Computed values

With r²SCAN, we obtain for Ba3La6CoCu2 [P-31m] (remark: doubtful: the cell and its end members may not have kept one structure) an energy of mixing from BaLa2Co and BaLa2Cu in the P-3m1 structure of -27.05 meV/atom.